Computed values

compound	case	functional	remark	result
a-Al2O3 slab with 7.2 surface OH per nm²	reaction O-H* + Mo(NtBu)2(NMe2)2 → O-Mo(NtBu)2(NMe2)* + HNMe2 (Mo(NtBu)2(NMe2)2 = bis(tert-butylimido)bis(dimethylamido)molybdenum) at a full inhibitor layer of butylphosphonic acid (bound by BuPO3H2 + OH* → PC4H10O3* + H2O; 5.4 per nm²), 1.11 nm² periodic slab, gas held at 10 Pa	transition-state theory on rev-vdW-DF2//r2SCAN+rVV10	not checked against measurements; crowded by its periodic images; from a constrained structure, not a true saddle; one patch of a glass that a learned potential made; the final products' energy is unknown; the reference layer relaxed to a lower form; the slab has a lower form; with estimated vibrations	common logarithm of the net per-site reaction rate in s⁻¹ at 150 °C, competition from other reactions ignored -222.2; common logarithm of the net per-site reaction rate in s⁻¹ at 250 °C, competition from other reactions ignored -180.9; common logarithm of the net per-site reaction rate in s⁻¹ at 350 °C, competition from other reactions ignored -152.7
the gas-phase reaction BCl2(OSiH3) → BCl(OSiH3) + Cl	-	ωB97M-V//PBE0-D3(BJ)	not checked against measurements	bond dissociation energy at 298 K (as an enthalpy) 509.2 kJ mol⁻¹; Gibbs energy change on reaction at 298 K and 1 bar 466 kJ mol⁻¹; Gibbs energy change on reaction at 500 K and 1 bar 437 kJ mol⁻¹; Gibbs energy change on reaction at 700 K and 1 bar 408 kJ mol⁻¹
aqueous acid attack by H3O⁺ on cluster-modeled GaAs (Ga(OH)2(H2O)-AsH2) with hydrolytic Ga-As bond rupture	microsolvated by 2 additional H2O, c(etchant) = 1 mol/L, bond hydrolysis	ωB97M-V/C-PCM//B3LYP-D4	this method missed its lab check; in ωB97M-V/SMD it lies below a neighboring minimum, so is no barrier from that side; includes the metal's uptake of water; the metal may hold too few waters	ΔG‡(TS2) with respect to the separated reactants for Ga–As bond scission at 25 °C 7.9 kJ mol⁻¹
Ga-substituted TaSi2(10-12) (Si-terminated, one Si → Ga, site depth 1.9 Å)	-	r2SCAN+rVV10 on rescaled rev-vdW-DF2 geometries	the same calculation in rev-vdW-DF2 missed its lab check on pure metals	substitution energy of Ga for Si (Ga referenced to gas-phase GaH3 minus 3/2 H2, Si to solid Si) -0.82 eV; segregation energy relative to the equivalent site 4.2 Å below the surface (negative if this site is favored) 0.25 eV
an N dangling bond (backed by two Si) with added H near the interface of SiO2 on Si3N4	0.4 Å into the amorphous Si3N4 from interface 1	HISS	one site in one model; a lower structure may be missing; not checked against measurements	hydrogen binding energy (positive when bound, relative to the free atom) for a charge-conserving reaction at q = 0 5.07 eV; binding energy of H relative to a free H atom (positive if bound), Fermi level at the VBM of amorphous Si3N4 5.07 eV; binding energy with respect to atomic H (positive = exothermic binding) at E_F = E_V + E_g/2 of amorphous Si3N4 3.76 eV; H binding energy with E_F at the conduction band edge of a-Si3N4 (free-atom reference, positive = bound) 1.12 eV
the first transition state in the aqueous cleavage of the Si-O bond of SiF3-OSi(NH2)3 (a cluster model of silicon oxynitride) by water	3 further explicit waters, in pure water, associative path; at this point: Si-O forms	ωB97M-V/SMD//B3LYP-D4	-	Si-O Wiberg bond order (bond to the leaving group) 0.81; IAO-derived charge of the silicon center 2.11 e; IAO partial charge of the leaving oxygen atom -1.01 e; Wiberg bond index of the forming Si–O bond 0.08
CO adsorbed on Ru(0001), with a full layer of H in fcc hollows	coverage 0.99 per nm², intact	r2SCAN+rVV10	not checked against measurements	adsorption energy, negative when adsorption is favourable -0.90 eV
gas-phase reaction Rh(C2H4)2Cp → Rh(C2H4)Cp + C2H4	-	r2SCAN-D4//PBE0-D3(BJ)	not checked against measurements	enthalpy of reaction at 298 K 180.9 kJ mol⁻¹